Computed values

Compound, Space group, Case, Method, Result
trigonal K2RbCs3Sb2, "P3m1, no. 156", "Ba_K defect (site 1 of 2), 1 out of 8", r2SCAN, "a-axis lattice constant 6.219 angstrom; c 11.99 angstrom; doped-site bond distance d_avg, averaged over the 3 nearest neighbours 3.530 angstrom; per-atom volume change ΔV/V0 0.324 %"
Mg5Ta3N8, R-3m, -, r2SCAN, a-axis lattice constant 6.152 angstrom; c 15.17 angstrom